Computed values

1. ZrTaAlC (P6$_3$mc, no. 186), in the TiTaAlC lattice: HSE06 hybrid DFT D(E) averaged from about 0.2 eV below to about 0.2 eV above E$_F$ 0.242 states/eV per atom
2. V$_5$W$_3$ (Cmmm, no. 65): AM05 D(E) averaged from about 0.2 eV below to about 0.2 eV above E$_F$ 1.092 states/eV per atom
3. ordered Zr$_{1.5}$Ti$_{0.5}$PTe$_2$ (Pm, no. 6): rev-vdW-DF2 D(E) averaged from about 0.2 eV below to about 0.2 eV above E$_F$ 0.437 states/eV per atom
4. BaCaAu4Si4 (Cmmm): HSE06 hybrid DFT D(E) averaged from about 0.2 eV below to about 0.2 eV above E$_F$ 0.278 states/eV per atom
5. Ga2AlAsSb2 (I-4m2), -3% uniaxial strain along [110]: WC D(E) averaged from about 0.2 eV below to about 0.2 eV above E$_F$ 0.363 states/eV per atom
6. HfPd$_6$Zn (P4/mmm, no. 123), +1.5% (001) biaxial strain: DFT-LDA D(E) averaged from about 0.2 eV below to about 0.2 eV above E$_F$ 0.780 states/eV per atom, strain energy E$_s$ 3.115 meV per atom, average of the two in-plane principal stresses (tension taken as positive) 2.413 GPa
7. Ta$_5$Ru$_3$ (P4/mmm, no. 123): HSE06 hybrid DFT (remark: doubtful: the average over energy may be far from the value at the Fermi level itself, and can even change the other way) D(E) averaged from about 0.2 eV below to about 0.2 eV above E$_F$ 0.779 states/eV per atom
8. Sn$_4$Si$_3$C (P3m1, no. 156), +2.25% (0001) biaxial strain: DFT-LDA D(E) averaged from about 0.2 eV below to about 0.2 eV above E$_F$ 0.141 states/eV per atom, strain energy E$_s$ 11.62 meV per atom, average of the two in-plane principal stresses (tension taken as positive) 3.467 GPa